Computed values

[PBEsol] SrHgSn [Cmc2₁, orthorhombic]: D(E) averaged from about 0.4 eV below to about 0.4 eV above EF = 0.175 states/eV per atom
[PBEsol] BaMgAu₂Zn₂ (101̄0) [P3̄m1, trigonal], thickness t = 7.8 Å: surface energy σ = 0.85 J/m²
[PBEsol] Sc₆Sn₂O [Fm3̄m, cubic], neutral vacant Sc site, 36-site supercell, all Δμ = 0 relative to the elemental phases: defect formation enthalpy ΔHf = 1.04 eV
[PBEsol] Ti₃Al [P6₃/mmc, hexagonal], Ti-site Ag, site fraction 1/18 (remark: doubtful): net magnetic moment of the simulation cell (spin only) = 0.216 Bohr magnetons, largest local spin magnetic moment μ_spin = 0.019 Bohr magnetons
[PBEsol] TaNbRu₄Rh₂ [Pmm2, orthorhombic], Ru-site Ir (site 4 of 4), site fraction 1/16: D(E) averaged from about 0.4 eV below to about 0.4 eV above EF = 0.909 states/eV per atom
[PBEsol] TaTi₄C₅ [I4/m, tetragonal], neutral vacant C site (next to 2 Ta and 4 Ti), 30-site supercell, all Δμ = 0 relative to the elemental phases: defect formation enthalpy ΔHf = 0.75 eV
[r2SCAN+rVV10] Nb₄CuSi [P4/mcc, tetragonal], Cu-site Pd, site fraction 1/8: D(E) averaged from about 0.4 eV below to about 0.4 eV above EF = 0.822 states/eV per atom
[WC] CoCu₃ [C2/m, monoclinic] (remark: doubtful: it includes the strain energy of another functional's geometry): enthalpy of formation = 0.14 eV atom⁻¹
[r2SCAN] Fr₅HF₄ [I4/m, tetragonal]: average volume per atom = 30.0 Å³/atom
[LDA] IrRh₂Al₄ [Cmmm, orthorhombic]: average volume per atom = 14.4 Å³/atom
[HSE06] Ta₆Al₇, film with its surfaces parallel to the (101̄1) planes, slab thickness of about 13 Å: calculated energy band gap = 0.00 eV
[r2SCAN] CuAl2O4 [Fd-3m], B substituting for Al, 1 in 16: a-axis lattice constant = 8.057 Å, relative change in mean atomic volume = -0.561 %
[r2SCAN] CrAl, film with its surfaces parallel to the (110) planes, ~11 Å thick, outermost Al replaced by Ga (remark: doubtful): calculated energy band gap = 0.00 eV
[HISS] CaMg₆Y₂ [P3̄1m, trigonal], neutral vacant Mg site, 54 atoms/cell: D(E) averaged from about 0.4 eV below to about 0.4 eV above EF = 0.660 states/eV per atom
[r2SCAN] CdSiAs₂ [P4̄m2, tetragonal], Si-site Al, site fraction 1/8: D(E) averaged from about 0.4 eV below to about 0.4 eV above EF = 0.247 states/eV per atom
[r2SCAN+rVV10] Mn₂Rh₆B (111) [Fm3̄m, cubic], thickness t = 4.5 Å: work function = 5.03 eV
[rVV10] YCuMnTe₃ [Cmcm, orthorhombic]: D(E) averaged from about 0.4 eV below to about 0.4 eV above EF = 0.318 states/eV per atom, spin polarisation of the electronic states near the Fermi level = -6.37 %, largest local spin magnetic moment μ_spin = 4.096 Bohr magnetons
[HISS+SOC] Sc₂O, film with its surfaces parallel to the (101) planes, ~12 Å thick, outermost Sc replaced by La: calculated energy band gap = 0.00 eV
[PBEsol] Cd₂Sn₂PSb₃ [C2, monoclinic]: average volume per atom = 31.7 Å³/atom
[HSE06] Hf3Co2Zn3 [P31m], neutral N interstitial, 24-atom cell: D(E) averaged from about 0.4 eV below to about 0.4 eV above EF = 0.471 states/eV per atom
[optB88-vdW] La₂Ru₂GeSi [P4mm, tetragonal], neutral Ru interstitial, 24 atoms/cell: D(E) averaged from about 0.4 eV below to about 0.4 eV above EF = 0.631 states/eV per atom
[r2SCAN] Ta₆AuSb [P4̄m2, tetragonal]: average volume per atom = 18.0 Å³/atom
[r2SCAN] FeCo₃Ga₄ [P4/mmm, tetragonal], Ga-site Sn (next to 4 Co and 4 Fe), site fraction 1/16 (remark: doubtful): D(E) averaged from about 0.4 eV below to about 0.4 eV above EF = 0.469 states/eV per atom, spin polarisation of the electronic states near the Fermi level = -17.47 %, net magnetic moment of the simulation cell (spin only) = 12.34 Bohr magnetons, largest local spin magnetic moment μ_spin = 2.642 Bohr magnetons
[rVV10] SbP [R3m, rhombohedral], isolated sheet, 2 ML (remark: doubtful): ionization energy = 3.92 eV